[PBEsol+DMFT] MnPRb (P4/nmm), (101) slab, 14.5 Å film: maximum long-time d-shell magnetic moment in the paramagnetic phase = 3.119 Bohr magnetons, max. d-shell μ_inst = 3.345 Bohr magnetons
[PBEsol+DMFT] In5Sc4Ti (P4/mmm), (101) slab, 9.3 Å film: maximum long-time d-shell magnetic moment in the paramagnetic phase = 0.464 Bohr magnetons, max. d-shell μ_inst = 1.727 Bohr magnetons, m*/m_band = 1.073
[PBEsol+DMFT] Fe2NiZnN (P4/mmm), Mn substituting for Ni, 16.7% Mn: maximum long-time d-shell magnetic moment in the paramagnetic phase = 2.953 Bohr magnetons, max. d-shell μ_inst = 3.260 Bohr magnetons
[PBEsol+DMFT] Al2O5Ti (Cmc2_1): maximum long-time d-shell magnetic moment in the paramagnetic phase = 0.022 Bohr magnetons, max. d-shell μ_inst = 1.166 Bohr magnetons
[PBEsol+DMFT] CuF6Rh (P-31c): maximum long-time d-shell magnetic moment in the paramagnetic phase = 0.953 Bohr magnetons, max. d-shell μ_inst = 1.341 Bohr magnetons
[PBEsol+DMFT] CrMnRu2 (C2/m): maximum long-time d-shell magnetic moment in the paramagnetic phase = 3.107 Bohr magnetons, max. d-shell μ_inst = 3.391 Bohr magnetons
[PBEsol+DMFT] AlSe8V4 (F-43m): maximum long-time d-shell magnetic moment in the paramagnetic phase = 1.037 Bohr magnetons, max. d-shell μ_inst = 2.067 Bohr magnetons, m*/m_band = 2.455
[PBEsol+DMFT] NiSe6V2 (C2/m), S_Se (site 2 of 3), 1 in 18: maximum long-time d-shell magnetic moment in the paramagnetic phase = 0.144 Bohr magnetons, max. d-shell μ_inst = 1.809 Bohr magnetons
[PBEsol+DMFT] Ag2CrO2 (P-3m1), (10-10) slab, 5.0 Å film: maximum long-time d-shell magnetic moment in the paramagnetic phase = 2.856 Bohr magnetons, max. d-shell μ_inst = 3.020 Bohr magnetons
[PBEsol+DMFT] BaY3Ru (P63/mmc), neutral Ba vacancy, 30-atom cell: maximum long-time d-shell magnetic moment in the paramagnetic phase = 0.015 Bohr magnetons, max. d-shell μ_inst = 1.443 Bohr magnetons
[PBEsol+DMFT] γ-TiAl (P4/mmm), Ru substituting for Ti, 25% Ru: maximum long-time d-shell magnetic moment in the paramagnetic phase = 0.259 Bohr magnetons, max. d-shell μ_inst = 1.643 Bohr magnetons
[PBEsol+DMFT] AgCu2MnSe4 (I-42m), Pb substituting for Mn, 1 in 4: maximum long-time d-shell magnetic moment in the paramagnetic phase = 3.859 Bohr magnetons, max. d-shell μ_inst = 4.012 Bohr magnetons
[PBEsol+DMFT] B2GeMn5 (Fmmm), S_B, 1 in 8: maximum long-time d-shell magnetic moment in the paramagnetic phase = 2.348 Bohr magnetons, max. d-shell μ_inst = 2.876 Bohr magnetons
[PBEsol+DMFT] CrI6LiRb2, (10-10) film, about 14 Å thick (on the ordered crystal's own axes): maximum long-time d-shell magnetic moment in the paramagnetic phase = 3.333 Bohr magnetons, max. d-shell μ_inst = 3.518 Bohr magnetons
[PBEsol+DMFT] CrMg3Pt12 (P4/mmm): maximum long-time d-shell magnetic moment in the paramagnetic phase = 3.305 Bohr magnetons, max. d-shell μ_inst = 3.609 Bohr magnetons
[PBEsol+DMFT] OsP12Ru2 (P1): maximum long-time d-shell magnetic moment in the paramagnetic phase = 0.049 Bohr magnetons, max. d-shell μ_inst = 1.342 Bohr magnetons